{"formula": "Sc₆MoAs₂", "sg": "P6̄2m", "xc": "PET-OMAD-S (machine-learned potential)", "elastic constant C44 [GPa]": 60.19, "Poisson's ratio (Hill average)": 0.282, "longitudinal speed of sound in a polycrystal [km/s]": 5.320, "transverse speed of sound in a polycrystal [km/s]": 2.930, "elastic Debye temperature [K]": 359.1}
{"formula": "Rb₂MgCrH₆", "sg": "P3̄m1", "xc": "SevenNet-l3i5 (machine-learned potential)", "elastic constant C44 [GPa]": 8.04, "highest zone-centre vibration of the computed cell [cm⁻¹]": 1601, "Poisson's ratio (Hill average)": 0.170, "longitudinal speed of sound in a polycrystal [km/s]": 3.310, "transverse speed of sound in a polycrystal [km/s]": 2.087, "elastic Debye temperature [K]": 267.2}
{"formula": "RbLiTe", "sg": "P4/nmm", "xc": "r2SCAN meta-GGA", "elastic constant C44 [GPa]": 8.20, "Poisson's ratio (Hill average)": 0.259, "longitudinal speed of sound in a polycrystal [km/s]": 3.023, "transverse speed of sound in a polycrystal [km/s]": 1.723, "elastic Debye temperature [K]": 178.5}
{"formula": "Mn₂Fe₃Pt₂Ni₃", "sg": "P4mm", "xc": "MACE-MPA-0 (machine-learned potential)", "remark": "not the ground state", "elastic constant C44 [GPa]": 112.8, "Poisson's ratio (Hill average)": 0.321, "longitudinal speed of sound in a polycrystal [km/s]": 4.914, "transverse speed of sound in a polycrystal [km/s]": 2.523, "elastic Debye temperature [K]": 357.9}
{"formula": "NbW4Mo", "sg": "P3m1", "xc": "PET-OMAD-S (machine-learned potential)", "elastic constant C44 [GPa]": 104.3, "Poisson's ratio (Hill average)": 0.331, "longitudinal speed of sound in a polycrystal [km/s]": 4.989, "transverse speed of sound in a polycrystal [km/s]": 2.509, "elastic Debye temperature [K]": 333.0}
{"formula": "RuRhCoAl", "sg": "P3m1", "xc": "PET-OMat-S (machine-learned potential)", "elastic constant C44 [GPa]": 86.82, "Poisson's ratio (Hill average)": 0.285, "longitudinal speed of sound in a polycrystal [km/s]": 5.973, "transverse speed of sound in a polycrystal [km/s]": 3.275, "elastic Debye temperature [K]": 457.7}
{"formula": "Ta₂V", "sg": "P4/mmm", "xc": "MACE-MPA-0 (machine-learned potential)", "elastic constant C44 [GPa]": 27.68, "Poisson's ratio (Hill average)": 0.406, "longitudinal speed of sound in a polycrystal [km/s]": 4.159, "transverse speed of sound in a polycrystal [km/s]": 1.655, "elastic Debye temperature [K]": 218.8}
{"formula": "HfAuAg", "sg": "P4/nmm", "xc": "PET-OMAD-S (machine-learned potential)", "elastic constant C44 [GPa]": 67.41, "Poisson's ratio (Hill average)": 0.337, "longitudinal speed of sound in a polycrystal [km/s]": 3.654, "transverse speed of sound in a polycrystal [km/s]": 1.810, "elastic Debye temperature [K]": 229.9}
{"formula": "SrYPt₂P₂", "sg": "P3̄m1", "xc": "PET-OMAD-S (machine-learned potential)", "elastic constant C44 [GPa]": 42.21, "Poisson's ratio (Hill average)": 0.315, "longitudinal speed of sound in a polycrystal [km/s]": 4.264, "transverse speed of sound in a polycrystal [km/s]": 2.217, "elastic Debye temperature [K]": 272.0}
{"formula": "TiAl8", "sg": "I4/mmm", "xc": "EAM (force field)", "elastic constant C44 [GPa]": 50.60, "Poisson's ratio (Hill average)": 0.313, "longitudinal speed of sound in a polycrystal [km/s]": 7.283, "transverse speed of sound in a polycrystal [km/s]": 3.801, "elastic Debye temperature [K]": 497.6}
{"formula": "Y₃Ru₂In", "sg": "P4/mmm", "xc": "PET-OMat-S (machine-learned potential)", "elastic constant C44 [GPa]": 35.51, "Poisson's ratio (Hill average)": 0.299, "longitudinal speed of sound in a polycrystal [km/s]": 4.288, "transverse speed of sound in a polycrystal [km/s]": 2.296, "elastic Debye temperature [K]": 271.7}
{"formula": "Zr₁₂AlGaO₂", "sg": "R3̄", "xc": "SevenNet-0 (machine-learned potential)", "elastic constant C44 [GPa]": 13.78, "highest zone-centre vibration of the computed cell [cm⁻¹]": 450.0, "energy of mixing from Zr6AlO and Zr6GaO in the R-3 structure [meV/atom]": -2.036, "Poisson's ratio (Hill average)": 0.439, "longitudinal speed of sound in a polycrystal [km/s]": 4.507, "transverse speed of sound in a polycrystal [km/s]": 1.492}